Simulation summary

- unsupported 6-cation-layer Hf0.5Zr0.5O2 (001) slab cleaved from the tetragonal P42/nmc phase, Miller indices referred to a 3.6 × 3.6 × 5.2 Å cell, alternating Hf and Zr planes, 4 H2O adsorbed per 26 Å² cell on each surface: HSE06 on r2SCAN+rVV10 geometries (remark: not checked against measurements; the bare film is only metastable; it may have no barrier to the lower form; some molecules are loosely bound and turn easily; sensitive to the arrangement of H; only metastable) ionisation energy minus that of the adsorbate-free film (taken from the bulk valence band edge, mean of both sides) -0.66 eV
- a free-standing (011) film of 8 cation layers cut from polar orthorhombic (Pca21) ZrO2, polar axis c, 1×2 cell, with 3 × (OH⁻ added on the positive face and H⁺ added on the negative face) per 76 Å² cell: r2SCAN+rVV10 (remark: not checked against measurements; the bare film is only metastable; it may have no barrier to the lower form; sensitive to the arrangement of H; only metastable) ionisation energy minus that of the adsorbate-free film (taken from the bulk valence band edge, mean of both sides) 0.42 eV
- antipolar Pbca HfO2 (100) slab in vacuum (6 cation layers), indices for (a, b, c) = (10.0, 5.2, 5.0) Å, 2 H2O(ads) per 26 Å² on each side: r2SCAN+rVV10 (remark: not checked against measurements; the bare film is only metastable; sensitive to the arrangement of H) ionisation energy minus that of the adsorbate-free film (taken from the bulk valence band edge, mean of both sides) -0.60 eV